DFT results

When Mg4Bi2O9 (P-3c1, No. 165) (temperature: 300, grain: 20, mass of: Bi, mass: 121.8) is calculated with Boltzmann equation in r2SCAN, with Bi's mass set to 121.8, the r2SCAN Boltzmann-transport lattice thermal conductivity κ_lat at 300 K, averaged over x, y and z, with the mass of one element artificially changed is 8.87 W m⁻¹ K⁻¹, the largest eigenvalue of κ_lat (r2SCAN, phonon BTE, T = 300 K, one element's mass altered) is 9.57 W m⁻¹ K⁻¹, the lowest directional κ_L at 300 K (r2SCAN, phonon BTE, mass of one element altered) is 8.51 W m⁻¹ K⁻¹, the r2SCAN-BTE phonon thermal conductivity anisotropy factor (highest/lowest direction) at 300 K after changing the atomic mass of one element is 1.12, the r2SCAN BTE isotope-pure κ_ph at T = 300 K, averaged over directions, with one element assigned a different mass is 8.95 W m⁻¹ K⁻¹ and the mean fractional linewidth ⟨Γ/ω⟩ at T = 300 K from the phonon BTE (r2SCAN, one element assigned a different mass) is 1.30 %.
When Y2SrS4 (Pnma, No. 62) (temperature: 300, mass of: Sr, mass: 137.3) is calculated with Boltzmann equation in r2SCAN, with Sr's mass set to 137.3, the r2SCAN Boltzmann-transport lattice thermal conductivity κ_lat at 300 K, averaged over x, y and z, with the mass of one element artificially changed is 2.21 W m⁻¹ K⁻¹, the largest eigenvalue of κ_lat (r2SCAN, phonon BTE, T = 300 K, one element's mass altered) is 3.50 W m⁻¹ K⁻¹, the lowest directional κ_L at 300 K (r2SCAN, phonon BTE, mass of one element altered) is 1.41 W m⁻¹ K⁻¹, the r2SCAN-BTE phonon thermal conductivity anisotropy factor (highest/lowest direction) at 300 K after changing the atomic mass of one element is 2.49, the r2SCAN BTE isotope-pure κ_ph at T = 300 K, averaged over directions, with one element assigned a different mass is 2.22 W m⁻¹ K⁻¹ and the mean fractional linewidth ⟨Γ/ω⟩ at T = 300 K from the phonon BTE (r2SCAN, one element assigned a different mass) is 2.18 %.
When PdCuSbS3 (P2_12_12_1, No. 19) (temperature: 300, mass of: Pd, mass: 58.7) is calculated with Boltzmann equation in r2SCAN, with Pd's mass set to 58.7, the r2SCAN Boltzmann-transport lattice thermal conductivity κ_lat at 300 K, averaged over x, y and z, with the mass of one element artificially changed is 3.19 W m⁻¹ K⁻¹, the largest eigenvalue of κ_lat (r2SCAN, phonon BTE, T = 300 K, one element's mass altered) is 4.34 W m⁻¹ K⁻¹, the lowest directional κ_L at 300 K (r2SCAN, phonon BTE, mass of one element altered) is 2.55 W m⁻¹ K⁻¹, the r2SCAN-BTE phonon thermal conductivity anisotropy factor (highest/lowest direction) at 300 K after changing the atomic mass of one element is 1.70, the r2SCAN BTE isotope-pure κ_ph at T = 300 K, averaged over directions, with one element assigned a different mass is 3.23 W m⁻¹ K⁻¹ and the mean fractional linewidth ⟨Γ/ω⟩ at T = 300 K from the phonon BTE (r2SCAN, one element assigned a different mass) is 1.79 %.
When CdAlSbS (R3m) (temperature: 300, mass of: Cd, mass: 159.3) is calculated with Boltzmann equation in r2SCAN+rVV10, with Cd's mass set to 159.3, the r2SCAN Boltzmann-transport lattice thermal conductivity κ_lat at 300 K, averaged over x, y and z, with the mass of one element artificially changed is 9.07 W m⁻¹ K⁻¹, the largest eigenvalue of κ_lat (r2SCAN, phonon BTE, T = 300 K, one element's mass altered) is 9.81 W m⁻¹ K⁻¹, the lowest directional κ_L at 300 K (r2SCAN, phonon BTE, mass of one element altered) is 7.60 W m⁻¹ K⁻¹, the r2SCAN-BTE phonon thermal conductivity anisotropy factor (highest/lowest direction) at 300 K after changing the atomic mass of one element is 1.29, the r2SCAN BTE isotope-pure κ_ph at T = 300 K, averaged over directions, with one element assigned a different mass is 9.41 W m⁻¹ K⁻¹ and the mean fractional linewidth ⟨Γ/ω⟩ at T = 300 K from the phonon BTE (r2SCAN, one element assigned a different mass) is 0.89 %.